First-principles data

With rev-vdW-DF2, we obtain for atomic O adsorbed on Ir(211) precovered with 5.5 O per nm² (1.82 nm² cell) (remark: the search may have missed a lower arrangement of the layer) a minimum adsorbate–surface O–Ir distance of 1.93 Å. Calculations on diffusion of the pair of substitutional Mn and a vacancy on Al sites along the Σ5 (310)[001] symmetric tilt grain boundary in CsCl-type IrAl with PBEsol (remark: not checked against measurements; a path might leave an antisite behind) yield a ΔE_m ([13̄0]) of 4.27 eV, a migration barrier along the easiest direction, referenced to bulk of -1.99 eV and a migration barrier in the easiest direction minus the bulk's, plus the segregation energy of -1.53 eV. With r2SCAN, we obtain for Al-site Fe at the 90° As-core Shockley partial in AlAs (F4̄3m, No. 216) (Burgers vector 1/6⟨112⟩, line along ⟨110⟩, glide plane (111), core structure: glide set, with the double-period reconstruction, one defect per 16.1 Å of line) (remark: this method missed its lab check in Si) a dislocation binding energy of the defect with charge 0, positive if attractive of 0.03 eV. Calculations on a single molybdenum adatom on Al(111) whose surface layer is a quarter Pt with r²SCAN+rVV10 (remark: the added element's arrangement is assumed) yield a shortest distance to an Al atom at the transition state of the lowest-barrier hop of 2.50 Å, a h_TS of the easiest hop (zero at the clean surface's outermost atom) of 1.92 Å and a magnitude of the adatom's Hirshfeld spin moment at the transition state of the lowest-barrier hop of 3.04 μB. With LAK on r²SCAN geometries, we obtain for an O atom (bonded to 2 Ga and 1 Zn at 1.80 to 1.98 Å) in amorphous oxide of Ga and Zn in the atomic ratio 1:1 (quenched, defect-free, sample ID 4) (remark: such values missed their lab check; a learned potential made the glass) a ¹⁷O quadrupole coupling C_Q (eQV_zz/h) of 4.14 MHz. With HSE06, we obtain for a nickel–zinc defect pair (Niᵢ–Zn(Si)) in Si (charge 0, spin 1, about C3v symmetry, nucleus: Zn with 4 Si at 2.26 to 2.52 Å and 1 Ni at 2.30 Å, part of the defect, 2.3 Å from the atom with the most spin) (remark: the ground state is unsure; the isotropic part lacks core polarization) a smallest-magnitude principal value of the ⁶⁷Zn hyperfine tensor of -0.98 MHz, a zinc-67 hyperfine interaction along the principal axis of intermediate coupling strength of -0.98 MHz and a ⁶⁷Zn HFC tensor eigenvalue of greatest magnitude of -11.3 MHz. Calculations on an ordered monolayer of the amine C8H19N (R-NH2 → RNH2*, R = octyl) on bare MgO(100) (3.79 molecules per nm², 1 per cell) with optB88-vdW on rev-vdW-DF2 geometries (remark: this kind of calculation missed its lab check; such changes were mostly too negative) yield a change in work function after coating, taken as the vacuum-level step with band bending neglected of -1.38 eV. Calculations on a bilayer of SnSSe (Se-Sn-S from the bottom) on GaSe midway between AbbA BaC and AbbA CbA stacking (stacking sequence read from the bottom up, capital letters denote anions, lattice-matched by strain) with rev-vdW-DF2 (remark: not checked against measurements) yield an electrostatic potential of the top vacuum region relative to the bottom one of -414.9 mV.